Calculations on interstitial C near the interface of SiO2 on 4H-SiC(1-100) (5.1 Å into the amorphous SiO2 from interface 2, bonded to 1 O + 1 Si at charge +2, bonded to 1 O + 2 Si at charge -2) with HISS (remark: one site in one model; includes a wider rearrangement of the stack; the defect moves or rebonds away from this site; not converged with the cell's size; the same calculation in HSE06 missed its lab check) yield a +2/0 trap level above the valence band edge of 4H-SiC of 1.42 eV.